Within r²SCAN, migration of the B interstitial in copper dialuminide in I4/mcm, #140 (remark: not checked against measurements) is found to have a migration barrier for 3D diffusion without ZPE correction of 1.76 eV and a migration energy for three-dimensional diffusion including zero-point energy of 1.74 eV. Within r²SCAN, migration of the B interstitial in iridium in Fm-3m, #225 (remark: this method missed its lab check on diffusivities) is found to have a migration barrier for 3D diffusion without ZPE correction of 2.37 eV and a migration energy for three-dimensional diffusion including zero-point energy of 2.34 eV.